Calculated properties

At the DFT (PBEsol) level, ruthenium monosilicide (Pm-3m, no. 221) (under a constant hydrostatic pressure of 4 GPa, in shear on (110) along [001], other stresses relaxed, stress and strain counted from the hydrostatic state) (remark: not checked against measurements; in r2SCAN an instability sets in before the peak) shows a theoretical shear strength at the first true-stress peak of 18.6 GPa and an engineering shear strain at peak shear stress of 28 %.

At the RPBE level, beryllium oxide (P6$_3$mc, no. 186) (wurtzite structure, in shear on (0001) along [1-100], other stresses relaxed) (remark: the same calculation in r2SCAN missed its lab check) shows a theoretical shear strength at the first true-stress peak of 25.1 GPa.

According to r2SCAN meta-GGA, an ordered alloy with Y on 1 of 4 Al sites in AlN (P63mc) (wurtzite structure, neutral Al3YN4 cell of symmetry P3m1, Y fills whole (0001) planes, in shear on (10-10) along [-12-10], other stresses relaxed) (remark: not checked against measurements; the cell distorts with no load, and only one orientation of that was followed; a plane has slipped, so the cell is no longer wurtzite; earlier instabilities weren't tested) has a theoretical shear strength at the first true-stress peak of 14.6 GPa, an engineering shear strain at peak shear stress of 21 % and a relative change in theoretical shear strength compared with the undoped material of -26.8 %.

At the DFT (PBEsol) level, the Ni-Al compound Ni$_2$Al$_3$ (P-3m1, no. 164) (D513 structure, in shear on (0001) along [-12-10], other stresses relaxed) (remark: the same calculation in r2SCAN missed its lab check; the indices depend on the axes' setting, which may be turned 180° about c from the usual one) shows a theoretical shear strength at the first true-stress peak of 14.3 GPa.

At the RPBE level, platinum dialuminide (Fm-3m, no. 225) (fluorite-type structure, under a constant hydrostatic tension of 2 GPa, in shear on (001) along [110], other stresses relaxed, stress and strain counted from the hydrostatic state) (remark: not checked against measurements; in r2SCAN an instability sets in before the peak) shows a theoretical shear strength at the first true-stress peak of 12.7 GPa and an engineering shear strain at peak shear stress of 42 %.

At the r2SCAN meta-GGA level, titanium disilicide (Cmcm, no. 63) (C49 structure, axes a < c < b, in shear on (010) along [100], other stresses relaxed) (remark: this method missed its lab check; in r2SCAN an instability sets in before the peak) shows a theoretical shear strength at the first true-stress peak of 17.1 GPa and a normalized ideal shear strength τ$_{max}$/G of 0.142.

According to DFT (PBEsol), silica (P4$_1$2$_1$2, no. 92) (α-cristobalite structure, in shear on (001) along [010], other stresses relaxed) (remark: the same calculation in r2SCAN missed its lab check; the functionals may not fail in the same way; the crystal gives way abruptly) has a theoretical shear strength at the first true-stress peak of 2.84 GPa.